First-principles data

The (100) face of La$_{3}$CuN$_{3}$ in No. 123 (outermost layer a half layer of La$_{2}$N, subsurface LaCuN$_{2}$) was studied in r²SCAN, where its work function equals 1.9 eV.
Interstitial Mg in MgF2 in Pbcn (in the growth that favours it most) was studied in r2SCAN with HSE06 band edges (remark: further charges may be stable), where its formation energy at the VBM for charge state +2 equals -11.40 eV.
A random solid solution of CuIn$_{x}$B$_{1-x}$Se$_{2}$ (x = 0.625) in No. 122 was studied in HSE, where its calculated bandgap energy equals 1.2 eV.
Within r2SCAN with HSE06 band edges, Zn on S's site in zinc-blende ZnS in F-43m is found to have a ZPL for capture of a valence-band hole (initial charge state +1) of 1.74 eV, a Franck-Condon shift d$_{FC}$ for capture of a hole by a center of charge +1 of 0.56 eV, a mean phonon energy of the q → q + 1 hole-capture transition with q = +1 of 23 meV, a lower bound on the Huang–Rhys factor S for hole capture in charge state +1 of 24.9, a classical barrier ΔE$_{b}$ for non-radiative hole capture in the +1 charge state of 0.62 eV and a vertical emission energy for radiative hole capture by the +1 state of 1.18 eV.
Within r²SCAN, the (12-1) face of BeAlSiO$_{4}$(OH) in No. 14 (outermost layer Be (out of BeO$_{3}$), subsurface 2 O, BeH, 3 O (out of BeO$_{3}$) and O, from the bulk band edges) is found to have an ionization potential (IP) of 7.8 eV.
Within r²SCAN, the (31-1) surface of ThTi2O6 in C2/c (ending in 2 O over O, from the bulk band edges) is found to have an electron affinity (EA) of 3.4 eV.
Within r2SCAN with HSE06 band edges, S on P's site in MoFe2P12 in Pbcn (site 8d at 0.2 0.03 0.5) (remark: further charges may be stable) is found to have a (+/0) charge transition level above the VBM of 0.62 eV and a (+/0) charge transition level below the CBM of 0.02 eV.
The (121) face of TlNiO$_{3}$ in No. 62 (outermost layer O, subsurface 3 O) was studied in r²SCAN, where its surface relaxation Δz of the outer O atoms (relative to the slab center, outward positive) equals -0.18 Å.
Within HSE, Al$_{i}$ migration in zincblende BN (q=+1) (remark: At the highest saddle the closed shell isn't the lowest electronic state) is found to have a barrier to long-range migration in three dimensions of 4.18 eV.
Within r2SCAN with HSE06 band edges, a lithium atom occupying a strontium lattice site in SrZnPF in No. 129 (optimal growth conditions for forming the defect) is found to have a formation energy at the VBM for charge state 0 of 1.46 eV and a formation energy at the VBM for charge state -1 of 1.51 eV.
The (40-1) surface of Ru4Al13 in C2/m (ending in 4 Al (out of Ru2Al9) over 2 Al, Al, Ru2Al5 (out of Ru2Al9) and Al) was studied in r²SCAN, where its work function equals 4.2 eV.
Within r²SCAN, the (111) face of PdAl$_{2}$ in No. 225 (outermost layer Al, subsurface Pd) is found to have an average surface stress (f$_{xx}$ + f$_{yy}$)/2 (positive in tension) of -2.1 N/m.